(OH + H)/Si(100)-(2×1) (one pair per dimer, all OH on one side of the row), intact adsorbed HF, θ = 0.85 nm⁻²; r2SCAN on r2SCAN+rVV10 geometries (remark: the surface is metastable, as it has a lower form); change in vacuum level on adsorption (after minus before): 0.38 eV
amorphous Al₂O₃ bearing 7.2 OH groups per square nanometer, intact adsorbed BuPO3H2, θ = 0.45 nm⁻²; r2SCAN on r2SCAN+rVV10 geometries (remark: one small patch, and a learned potential made the glass; the surface is metastable, as it has a lower form); change in vacuum level on adsorption (after minus before): -0.26 eV